According to phonons alone in r2SCAN, at 300 K, hexagonal C1 N7 O1 V9 (#187) (spin-orbit: if heavy) has a resistivity due to electron-phonon scattering at 300 K of 22.37 μΩ-cm and a r2SCAN electron mean free path at 300 K, including any spin-orbit correction of 35.8 nm.

According to phonons alone in PBEsol, with the spins held in order, at 300 K, FeNiBe2 (P4/mmm) has a resistivity due to electron-phonon scattering at 300 K of 9.78 μΩ-cm and an electron mean free path due to electron-phonon scattering at 300 K of 18.8 nm.

According to the Boltzmann equation for a metal (on r2SCAN's electron-phonon coupling, with PBEsol's spin-orbit correction), rock salt scandium antimonide (#225) (spin-orbit: if heavy) has a resistivity due to electron-phonon scattering at 300 K of 17.90 μΩ-cm, an electrical resistivity due to phonon scattering at 300 K in the direction of highest conductivity (r²SCAN plus any spin-orbit coupling correction) of 17.90 μΩ-cm, a resistivity along the most resistive direction divided by that along the least resistive (r²SCAN, any spin-orbit correction included) of 1.00, a r2SCAN electron mean free path at 300 K, including any spin-orbit correction of 28.2 nm, a r2SCAN Drude scattering time τ of electrons at 300 K, including any SOC correction of 41.0 fs and a r2SCAN resistivity of a square wire of width 8 nm at 300 K, including any spin-orbit correction of 65.5 μΩ-cm.

According to phonons alone in r2SCAN, at 300 K, Cu3Al (Pmmn) (spin-orbit: if heavy) has a resistivity due to electron-phonon scattering at 300 K of 4.41 μΩ-cm and a r2SCAN electron mean free path at 300 K, including any spin-orbit correction of 19.3 nm.

At the phonons alone in PBEsol, with the spins held in order, at 300 K level, Hf2Fe3Co (R-3m) shows a resistivity due to electron-phonon scattering at 300 K of 31.57 μΩ-cm and an electron mean free path due to electron-phonon scattering at 300 K of 4.6 nm.

At the phonons alone in r2SCAN, at 300 K level, hexagonal B3 Be1 Zr2 (#187) (spin-orbit: if heavy) shows a resistivity due to electron-phonon scattering at 300 K of 9.44 μΩ-cm and a r2SCAN electron mean free path at 300 K, including any spin-orbit correction of 12.2 nm.

At the phonons alone in PBEsol, with the spins held in order, at 300 K level, tetragonal Fe1 Rh2 Sc1 (#123) shows a resistivity due to electron-phonon scattering at 300 K of 26.02 μΩ-cm and an electron mean free path due to electron-phonon scattering at 300 K of 7.7 nm.

At the phonons alone in r2SCAN, at 300 K level, Mg2BC (R3m) (spin-orbit: if heavy) shows a resistivity due to electron-phonon scattering at 300 K of 8.61 μΩ-cm and a r2SCAN electron mean free path at 300 K, including any spin-orbit correction of 12.4 nm.

At the the Boltzmann equation for a metal (on r2SCAN's electron-phonon coupling, with PBEsol's spin-orbit correction) level, KWO3 (Pm-3m) (spin-orbit: if heavy) shows a resistivity due to electron-phonon scattering at 300 K of 7.86 μΩ-cm, an electrical resistivity due to phonon scattering at 300 K in the direction of highest conductivity (r²SCAN plus any spin-orbit coupling correction) of 7.86 μΩ-cm, a resistivity along the most resistive direction divided by that along the least resistive (r²SCAN, any spin-orbit correction included) of 1.00, a r2SCAN electron mean free path at 300 K, including any spin-orbit correction of 19.7 nm, a r2SCAN Drude scattering time τ of electrons at 300 K, including any SOC correction of 23.5 fs and a r2SCAN resistivity of a square wire of width 8 nm at 300 K, including any spin-orbit correction of 18.3 μΩ-cm.

According to the Boltzmann equation for a metal (on r2SCAN's electron-phonon coupling, with PBEsol's spin-orbit correction), Li3Pt4Al (Im-3m) (spin-orbit: if heavy) has a resistivity due to electron-phonon scattering at 300 K of 5.28 μΩ-cm, an electrical resistivity due to phonon scattering at 300 K in the direction of highest conductivity (r²SCAN plus any spin-orbit coupling correction) of 5.28 μΩ-cm, a resistivity along the most resistive direction divided by that along the least resistive (r²SCAN, any spin-orbit correction included) of 1.00, a r2SCAN electron mean free path at 300 K, including any spin-orbit correction of 22.8 nm, a r2SCAN Drude scattering time τ of electrons at 300 K, including any SOC correction of 21.6 fs and a r2SCAN resistivity of a square wire of width 8 nm at 300 K, including any spin-orbit correction of 17.6 μΩ-cm.

At the phonons alone in r2SCAN, at 300 K level, Li3Pd4Be16Si (P-43m) (spin-orbit: if heavy) shows a resistivity due to electron-phonon scattering at 300 K of 15.42 μΩ-cm and a r2SCAN electron mean free path at 300 K, including any spin-orbit correction of 15.2 nm.

At the phonons alone in r2SCAN, at 300 K level, orthorhombic Al3 Si2 (#51) (spin-orbit: if heavy) shows a resistivity due to electron-phonon scattering at 300 K of 10.63 μΩ-cm and a r2SCAN electron mean free path at 300 K, including any spin-orbit correction of 14.0 nm.